With r2SCAN on HSE06 geometries, we obtain for the C–S complex (CO–SO) in baddeleyite-type hafnium(IV) oxide (charge -1, spin 1/2, on the O site with 4 Hf at a mean 2.20 Å and the O site with 3 Hf at a mean 2.08 Å, about C1 symmetry) (remark: this charge is never the stable one) a spin population summed over all C atoms of 0.49 electrons, a spin population summed over all Hf atoms of 0.19 electrons, a spin population summed over all O atoms of 0.10 electrons and a spin population summed over all S atoms of 0.21 electrons. Calculations on vanadium replacing Si adjacent to a native C interstitial in 4H-carborundum in P63mc, hexagonal (4H polytype, charge +1, spin 1, on the quasi-cubic site of Si, about C3v symmetry) with DD-PBE0 on HSE06 geometries (remark: the ground state is unsure) yield a spin population summed over all C atoms of 0.90 electrons, a spin population summed over all Si atoms of 0.21 electrons and a spin population summed over all V atoms of 0.90 electrons.